crystal & symmetry & theory & remark & direct absorption edge (α = 1 μm⁻¹) [eV] & calculated excess of the optical onset over the energy gap [eV] & direct absorption edge (α = 10 μm⁻¹) [eV] & linear absorption coefficient (direct transitions, 589 nm) [per μm] & limiting efficiency of a 0.5-micrometre-thick solar cell based on the direct absorption spectrum [%] \\
\hline
Na2VCl4 & Cmmm & r2SCAN+U shifted to the HSE06 gap & - & 4.74 & 0.28 & 5.88 & 0.00 & 0.0 \\
C17H17FO2 & P-1, no. 2 & r2SCAN+rVV10 shifted to the HSE06 gap & - & 3.74 & 0.12 & 4.43 & 0.00 & 0.5 \\
SbOF (antimony(III) oxyfluoride) & P21/m, no. 11 & r2SCAN+rVV10 shifted to the HSE06 gap & - & 4.40 & 0.13 & 4.98 & 0.00 & 0.0 \\
C38H32Cl4Si2 & P-1, no. 2 & r2SCAN+rVV10 shifted to the HSE06 gap & - & 4.31 & 0.21 & 4.79 & 0.00 & 0.0 \\
VP2O6 & C2/c, no. 15 & r2SCAN+U shifted to the HSE06 gap & - & 4.71 & 0.55 & 5.67 & 0.00 & 0.0 \\
HoPaSi2O8 & I-4m2, no. 119 & r2SCAN shifted to the HSE06 gap & 4f levels left out & 4.92 & 0.04 & 5.07 & 0.00 & 0.0 \\
MgIn2S4 & P-1 & r2SCAN+rVV10 shifted to the HSE06 gap & - & 2.84 & 0.18 & 3.83 & 0.00 & 6.0 \\
Sr2MnTe2F2 & P-4m2 & r2SCAN shifted to the HSE06 gap & - & 2.97 & 0.37 & 3.36 & 0.00 & 4.2 \\
C26H28CoN4O12 & P-1, no. 2 & r2SCAN+rVV10 shifted to the HSE06 gap & - & 4.37 & 0.74 & 5.06 & 0.00 & 0.2 \\
Cs2Sr3Cl8 & C2/m & r2SCAN+rVV10 shifted to the HSE06 gap & - & 6.68 & 0.15 & 7.45 & 0.00 & 0.0 \\
Na2Co(NO3)4 & P21/c, no. 14 & r2SCAN+U shifted to the HSE06 gap & - & 5.29 & 0.22 & 5.51 & 0.00 & 0.0 \\
Al2O3 & Pm & r2SCAN shifted to the HSE06 gap & - & 6.74 & 0.47 & 7.65 & 0.00 & 0.0 \\
C10H14N2O6 & C2 & r2SCAN+rVV10 shifted to the HSE06 gap & - & 4.46 & 0.02 & 4.46 & 0.00 & 0.0 \\
K2BaZn2S4 & C2/m, no. 12 & r2SCAN+rVV10 shifted to the HSE06 gap & - & 3.40 & 0.30 & 4.25 & 0.00 & 1.8 \\
(O2)Bi2F6 & Cmce & r2SCAN+rVV10 shifted to the HSE06 gap & - & 4.00 & 0.15 & 4.09 & 0.00 & 0.0 \\
C4H7NO4 & C2/c & r2SCAN+rVV10 shifted to the HSE06 gap & - & 6.69 & 0.27 & 7.42 & 0.00 & 0.0 \\